copper (space group Fm-3m), free-standing [111] nanowire (d = 0.48 nm), 10 atoms in one repeat length
functional: r²SCAN
remark: partly reconstructed from the ideal cut
N(E_F): 0.243 states/(eV atom)

aluminum (space group Fm-3m), substitutional tungsten atom paired with a vacancy, at the lowest point of the migration energy curve
functional: GGA-PBEsol
remark: this method missed its lab check
P_min, lowest principal value of the elastic dipole tensor P_ij (P > 0 for expansion): -6.3 eV
intermediate principal elastic dipole component (sign convention: positive = expansive): -5.3 eV
largest principal value of the elastic dipole tensor (positive for lattice expansion): -5.3 eV

zirconium trialuminide (space group I4/mmm), D0_23 structure, 0.2 at.% excess Al
functional: r2SCAN + dilute-defect thermodynamics
remark: this method missed its lab check on diffusion in compounds
in-plane (⟂ c) effective diffusion activation energy at 300 °C, Al vacancy mechanism, including formation and migration terms: 3.10 eV
in-plane (⟂ c) effective diffusion activation energy at 300 °C, Zr vacancy mechanism, including formation and migration terms: 3.68 eV
Q_eff ⊥ c (300 °C, Zr antisite-vacancy pair, formation + migration): 7.04 eV
effective activation energy for Al interstitial-mediated diffusion in the basal plane at 300 °C (formation + migration): 2.37 eV
effective activation energy for Zr interstitial-mediated diffusion in the basal plane at 300 °C (formation + migration): 7.19 eV

methylated a-SiO2 (SiOCH model) with 2.8 Si-CH3 and 1.4 OH per nm², reaction RuCpEt(CO)2 → Ru(C5H5)Et(CO)* + CO (RuCpEt(CO)2 = dicarbonyl(cyclopentadienyl)(ethyl)ruthenium) at a full inhibitor layer of acetic acid (bound by AcOH + OH* → C2H3O2* + H2O; 0.7 per nm²), in-plane cell area 1.45 nm²
functional: ωB97M-V//r2SCAN+rVV10
remark: not checked against measurements; one patch of a glass that a learned potential made; the slab may have a lower form
reaction energy with the products still adsorbed, referenced to the separated reactants: 0.90 eV
ΔE, separated reactants → separated products: 1.17 eV

H3PO4-induced Hf–O bond scission in Hf(OH)3-OSi(OH)3 (a cluster representing hafnium silicate) in water, microsolvated by 3 extra waters, 1 mol/L etchant, metal binds the entering ligand first
functional: r2SCAN-D4/SMD//B3LYP-D4
remark: this method missed its lab check; includes the metal's uptake of water; the metal may hold too few waters; forms with a further bridge, which can be much lower, were left out
Gibbs free energy of association of the separated reactants into the reactant complex at 25 °C: -70.9 kJ/mol
ΔG‡(TS1) vs. separated reactants (Hf–O formation, 25 °C): -36.4 kJ/mol
Gibbs energy change at 25 °C from the separated reactants to the first intermediate (bond uncleaved, metal bearing a new group other than water): -92.1 kJ/mol
ΔG(IM2) relative to isolated reactants (bond unbroken, new metal-bound group other than H₂O, T = 25 °C): -67.4 kJ/mol
free energy of the third transition state (Hf-O bond breaking) with respect to the isolated reactants at 25 °C: -41.6 kJ/mol
relative free energy of the product complex (PC) at 25 °C, with the sum of the isolated reactants set to zero: -61.6 kJ/mol

α-Al2O3 (space group R-3c), C on Al's site next to F on O's site, in its lowest form at each charge
functional: DD-r2SCAN
remark: not checked against measurements
(+/0) defect level above the top of the valence band: 6.03 eV
pressure derivative of the (+1/0) level position above the valence-band maximum: 6 meV/GPa
linear pressure coefficient of E_CBM − ε(+1/0): 45 meV/GPa

reaction Ru(dmbd)(CO)* → Ru(CO)* + dmbd* on Ru(10-11), dmbd: 2,3-dimethylbutadiene
functional: harmonic transition-state theory on rev-vdW-DF2
remark: this method missed its lab check on barriers; close to its periodic image, so may depend on the cell's size; a much lower path may exist; no saddle, and the path may rise further
log10 of the forward rate constant in s⁻¹ at 200 °C: 1.9
log10 of the forward rate constant in s⁻¹ at 300 °C: 3.9
log10 of the forward rate constant in s⁻¹ at 400 °C: 5.2
log₁₀(k_−1/s⁻¹), reverse step, per site with θ = 1 for each reacting adsorbate, T = 300 °C: 3.1

Sb substituting for Si at the Σ5 (210)[001] symmetric tilt grain boundary in fluorite NiSi2, one solute atom per 1.30 nm²
functional: r²SCAN
remark: not checked against measurements; the cut leaves faces that lie above the crystal's plain ones
ΔW_sep per solute atom (Rice-Wang), as-cleaved solute site, negative for embrittlement: -1.07 eV
change in the Griffith work of interfacial separation due to the solute (solute left at the site where cleavage finds it): -0.13 J/m²
FS segregation energy of the solute from a substitutional site in bulk NiSi2, solute remaining at the site exposed by cleavage (negative = bound): -2.56 eV

disilicon dinitride oxide (space group Cmc2_1), antisite oxygen on the nitrogen sublattice paired with a nitrogen vacancy defect, charge -1, spin 1/2, about C1 symmetry, nucleus: Si with 1 O at 1.64 Å and 3 N at 1.69 to 1.75 Å, 3.31 Å from the atom with the most spin
functional: DD-PBE0 on HSE06 geometries
remark: the isotropic part lacks core polarization
A_iso(²⁹Si): -57.8 MHz
A_dip(²⁹Si) (A∥ = A_iso + 2A_dip): -3.29 MHz

reaction RhF6* + AlI3* → RhF5* + AlFI3* on the Al/Rh-terminated RhAl(110) surface
functional: optB88-vdW//rev-vdW-DF2
remark: the same calculation in rev-vdW-DF2 missed its lab check; no saddle, as the path falls straight to the products; further bonds break past the saddle; the top lies below the separated reactants or products
barrier along the proposed path, relative to the separately adsorbed reactants: -1.76 eV

wurtzite AlN alloyed with Ca and Zr at 12.5% and 12.5% of the cation sites, respectively, σ = 0, single SQS configuration, Al36Ca6Zr6N48
functional: r2SCAN+rVV10
clamped static relative permittivity perpendicular to the c axis: 9.65
clamped static relative permittivity along the c axis: 12.29

InP(110) clean surface, reaction HfCl4 → HfCl3* + Cl* (dissociative adsorption), in-plane supercell area 1.47 nm²
functional: HSE06-D3(BJ)//r2SCAN+rVV10
remark: r2SCAN+rVV10 missed its lab check on barriers
ΔE‡ (from the adsorbed state): 0.46 eV
ΔE_TS with reactants at infinite separation as reference: -1.30 eV
E_a,rev: 0.10 eV

sublimation Ti2(OiPr)6Cl2(s) → Ti2(OiPr)6Cl2(g), molecular crystal, P43212, Z = 4 (primitive cell)
functional: rev-vdW-DF2
remark: this method missed its lab check on differences between like compounds; this functional's sublimation energies depend on the pseudopotentials
static sublimation energy without vibrational contributions: 138.4 kJ/mol
heat of sublimation at 298 K: 135.4 kJ/mol
negative of the intermolecular lattice energy: 145.3 kJ/mol
ΔE_relax (isolated molecule, crystal geometry → optimized geometry): -6.9 kJ/mol

initially clean amorphous InGaZnO4 with 3.4 O atoms per nm² each replaced by 2 F, 1.16 nm² slab cell
functional: r2SCAN+rVV10
remark: a rebuilt layer, which a real surface needn't reach; one patch of a glass that a learned potential made
broken backbonds per supercell: 3

B19 IrMo (space group Pmma)
functional: LAK
remark: not checked against measurements
resistivity–mean free path product for transport along a, constant-λ approximation: 6.47 ×10⁻¹⁶ Ω m²
ρλ along the b axis at constant λ: 6.25 ×10⁻¹⁶ Ω m²
ρλ along the c axis at constant λ: 8.45 ×10⁻¹⁶ Ω m²
direction-averaged ρ₀λ product (constant mean free path approximation): 6.93 ×10⁻¹⁶ Ω m²

t-Hf0.5Zr0.5O2 (112) slab in vacuum (P42/nmc, 8 cation layers), indices defined for lattice constants 3.6, 3.6, 5.2 Å, hafnium and zirconium occupying alternate planes, double-sided adsorption with 5 H2O per side in a 37 Å² cell
functional: r2SCAN+rVV10
remark: this method missed its lab check; the film left that phase as it relaxed, and what it became depends on the search; rough, as the bare film leaves this phase
adsorption energy per H2O relative to the bare film (negative if favorable): -1.337 eV

intermediate in the aqueous cleavage of the Si-H bond of Si-H at a corner of a ten-atom cage cut from silicon and capped with H, as on a (111) face (a cluster model of silicon) by OH⁻, 3 further explicit waters, etchant at 1 mol/L, associative path; at this point: adduct
functional: ωB97M-V/SMD//B3LYP-D4
WBI(Si–H_leaving): 0.90
IAO partial charge of the central Si: 0.52 e
IAO-derived partial atomic charge on the H being displaced: -0.15 e
Wiberg bond order (WBO) of the new silicon–oxygen bond: 0.50

clean GaP(110), reaction Zn (adatom) + Ga (top layer) → Zn (top layer) + Ga (adatom) (an adatom's exchange into the top layer), 1.25 nm² cell
functional: RPBE//r2SCAN+rVV10
remark: not checked against measurements
reaction energy: 0.15 eV
reaction energy for forming the product at the most favorable site found: -0.22 eV

scandium trialuminide (space group Pm-3m), Pd_Sc at the (111) SISF, R = 1/3[-1-12]
functional: PBEsol on r2SCAN geometries
remark: not checked against measurements; the reference site may not be converged; a lower structure may be missing
ΔE_seg (site adjacent to the fault plane, nearest position, negative = segregation favored): -0.362 eV

hydrogen-passivated Si(100)-2×1 surface with one H bonded to each dimer Si atom, reaction Si-H* + SiH3(NSi2H6) → Si-SiH3* + disilazane (ligand exchange on a hydrogen-ended surface), A_cell = 1.18 nm²
functional: HSE06-D3(BJ)//r2SCAN+rVV10
remark: its k-points omit Γ, so the gap may be too wide
computed initial band gap E_g of the thin slab with its surface states: 2.12 eV
highest occupied level of the slab relative to the vacuum level before the reaction: -5.50 eV
position of the initial slab's lowest empty electronic state relative to E_vac: -3.38 eV
computed gap between the highest occupied and lowest unoccupied levels of the thin slab at the transition state (surface states included): 1.98 eV
computed thin-slab band gap including surface states after the reaction and removal of any gaseous product: 2.13 eV
position of the slab's highest filled level on the vacuum scale following the reaction and release of any volatile product: -5.52 eV

wurtzite-type Al0.83Sc0.17N with gadolinium substituted on 12.5% of the cation sites, σ = 0, single SQS configuration, Al34Sc8Gd6N48
functional: r²SCAN
remark: the same calculation in r2SCAN+rVV10 missed its lab check
ε_∞ perpendicular to c: 5.03
high-frequency relative permittivity ε_∞ along c: 5.23

Rh atom dissolved interstitially in amorphous W50Si20N30, relaxation started from the biggest holes in the network, averaged over sites
functional: PBEsol on r2SCAN geometries
remark: not checked against measurements; a learned potential made the glass
solution energy relative to bulk Rh: 0.07 eV

PdSbSe (space group P2_13), relaxed using the r2SCAN functional
functional: r2SCAN + SOC
ballistic conductance per unit area across the (001) plane: 0.298 ×10¹⁵ S/m²
ballistic conductance per unit area across the (110) plane: 0.282 ×10¹⁵ S/m²
ballistic conductance per unit area across the (111) plane: 0.284 ×10¹⁵ S/m²

bilayer-stepped 4H-SiC(000-1), otherwise H-saturated, reaction B(CH3)3(g) → B(CH3)2* + CH3* (dissociative adsorption) at two neighbouring atoms of a step's edge (bare Si and bare Si), in-plane supercell area 2.62 nm²
functional: transition-state theory on HSE06-D3(BJ)//r2SCAN+rVV10
remark: r2SCAN+rVV10 missed its lab check on barriers; a spin crossing wasn't calculated
base-10 logarithm of the rate constant (s⁻¹) at 1100 °C, with the adsorbed state as the initial state: 12.4
base-10 logarithm of the rate constant (s⁻¹) at 1350 °C, with the adsorbed state as the initial state: 12.5
base-10 logarithm of the rate constant (s⁻¹) at 1600 °C, with the adsorbed state as the initial state: 12.6